crystal	symmetry	case	theory	result
CrB-type YSi	-	-4.5% uniaxial strain along [010]	r²SCAN	longest center-to-vertex distance in the Y coordination polyhedron 3.074 angstrom; mean ε_trans 0.721 %
Y6In2GaP3	C2/m	+1% biaxial strain in the (010) plane	r²SCAN	longest center-to-vertex distance in the Y coordination polyhedron 3.216 angstrom; strain component in the direction normal to (010) -0.661 %
Na2AcYS4	P2/m	at 6 GPa	HSE06	longest center-to-vertex distance in the Y coordination polyhedron 2.748 angstrom; volume change -10.93 %
YGe3	Cmcm	+2.4% biaxial strain in the (010) plane	PBEsol	longest center-to-vertex distance in the Y coordination polyhedron 3.211 angstrom; strain component in the direction normal to (010) -1.608 %
RbCdYBr5Cl	P1	-1% uniaxial strain along [001]	r²SCAN	longest center-to-vertex distance in the Y coordination polyhedron 2.814 angstrom; mean ε_trans 0.229 %